According to AM05, In<sub>3</sub>P<sub>2</sub>As in P-4m2, No. 115 (remark: doubtful: it includes the strain energy of another functional's geometry) has a formation energy of -0.21 eV per atom.

According to r²SCAN, Cu<sub>2</sub>InAlS<sub>4</sub> in I-42m, No. 121 has a formation energy of -0.82 eV per atom.

According to HSE06, NbTiC in Pmmn, No. 59 (remark: doubtful: it includes the strain energy of another functional's geometry) has a formation energy of -0.66 eV per atom.

According to RPA@r²SCAN, CrSi in P213 has a formation energy of -0.24 eV per atom. Experimentally, it has a formation enthalpy of -60.4 kJ/mol (298 K).

At the PBEsol level, Ag<sub>10</sub>InSn in C2/m, No. 12 shows a formation energy of -0.03 eV per atom.

At the rev-vdW-DF2 level, RuSi<sub>4</sub>P<sub>4</sub> in P1, No. 1 (remark: doubtful: it includes the strain energy of another functional's geometry) shows a formation energy of -0.37 eV per atom.

At the LDA level, Y2WN4 in Fddd shows a formation energy of -1.52 eV per atom.

At the r²SCAN+D3(BJ)-ATM level, Rb<sub>2</sub>K<sub>2</sub>SeS in Pmn2<sub>1</sub>, No. 31 shows a formation energy of -1.32 eV per atom.

At the PET-OMat-S (machine-learned potential) level, K<sub>2</sub>Ba<sub>2</sub>AsP in P-4m2, No. 115 shows a formation energy of -0.72 eV per atom.

According to PET-MAD-S 1.6+D3(BJ) (machine-learned potential), RbNa<sub>4</sub>AuP<sub>2</sub> in R-3m, No. 166 has a formation energy of -0.55 eV per atom.

According to HSE06, hexagonal Pd2Ge in P-62m (remark: doubtful: it includes the strain energy of another functional's geometry) has a formation energy of -0.73 eV per atom.

According to PET-MAD-S 1.6+D3(BJ) (machine-learned potential), CsRbLi<sub>4</sub>AsP in Pmm2, No. 25 has a formation energy of -0.70 eV per atom.